Calculated properties

B3LYP-D4/C-PCM gives the third transition state in the aqueous cleavage of the Si-H bond of Si-H at a corner of a ten-atom cage cut from silicon and capped with H, as on a (111) face (a cluster model of silicon) by NH2O⁻ (3 further explicit waters, etchant at 1 mol/L, associative path; at this point: H transfer) a length of the Si–H bond to the leaving group of 4.388 Å and an imag. freq. (abs. value) of 1183 cm^-1. ωB97X-D3(BJ) predicts that an intermediate of the gas-phase oxidative addition NbHCp2 + SiH4 → NbH2(SiH3)Cp2 (multiplicity = 3, bonds present: both old and new) has a d(Si–H) for the bond broken by the reaction of 1.73 Å, a Mayer bond order of the reaction's scissile Si–H bond of 0.43, a Nb–Si separation for the bond created by the reaction of 2.65 Å, a Mayer bond order of the Nb–Si bond formed in the reaction of 0.53, a Nb–H separation for the bond created by the reaction of 1.80 Å and a Mayer bond order of the Nb–H bond formed in the reaction of 0.53. B3LYP-D4/C-PCM predicts that the transition state in the aqueous cleavage of the Si-H bond of SiH(CH3)2-H (a cluster model of hydrogen-rich SiC or SiCO) by water (3 further explicit waters, in pure water, direct path with no adduct; at this point: Si-O forms, Si-H breaks and 4 H transfers) has a length of the Si–H bond to the leaving group of 1.698 Å, an imag. freq. (abs. value) of 692 cm^-1, a Si-O distance (forming bond) of 1.856 Å and an angle between the forming bond and the leaving-group bond of 168 deg. B3LYP-D4/C-PCM gives the second transition state in the aqueous cleavage of the Si-H bond of SiH2(OH)-H by water (3 further explicit waters, in pure water, associative path; at this point: Si-H breaks and H transfer) a length of the Si–H bond to the leaving group of 1.703 Å and an imag. freq. (abs. value) of 1014 cm^-1. B3LYP-D4/C-PCM gives the intermediate in the aqueous oxidation of the Si-H bond of SiH2(GeH3)-H (a cluster model of SiGe) by ClO⁻ (3 further explicit waters, etchant at 1 mol/L, multistep oxidation; at this point: adduct) a length of the Si–H bond to the leaving group of 1.533 Å, a new-bond length d(Si–O) of 2.179 Å and an angle θ between the newly formed bond and the bond to the leaving group (LG) of 177 deg. ωB97X-D3(BJ) gives the encounter complex of RhCl(CO)2 and SiHCl3 en route to the oxidative-addition product RhH(SiCl3)Cl(CO)2 in the gas phase (S = 0) a d(Si–H) for the bond broken by the reaction of 1.46 Å, a Mayer bond order of the reaction's scissile Si–H bond of 0.95, a Rh–Si separation for the bond created by the reaction of 3.53 Å, a Mayer bond order of the Rh–Si bond formed in the reaction of 0.00, a Rh–H separation for the bond created by the reaction of 4.06 Å and a Mayer bond order of the Rh–H bond formed in the reaction of 0.00. B3LYP-D4/C-PCM predicts that the transition state in the aqueous cleavage of the Si-H bond of Si(GeH3)3-H (a cluster model of SiGe) by HF with H3O⁺ (3 further explicit waters, etchant at 1 mol/L, its parts already together, direct path with no adduct; at this point: Si-F forms, Si-H breaks and 3 H transfers) has a length of the Si–H bond to the leaving group of 1.717 Å, an imag. freq. (abs. value) of 1031 cm^-1, a Si-F distance (forming bond) of 1.842 Å and an angle between the forming bond and the leaving-group bond of 179 deg. B3LYP-D4/C-PCM gives the second intermediate in the aqueous cleavage of the Si-H bond of SiH(GeH3)(OH)-H (a cluster model of SiGe) by F⁻ (3 further explicit waters, etchant at 1 mol/L, associative path; at this point: with the bond broken and a new group on the center) a length of the Si–H bond to the leaving group of 4.932 Å, a new-bond length d(Si–F) of 1.637 Å and an angle θ between the newly formed bond and the bond to the leaving group (LG) of 127 deg.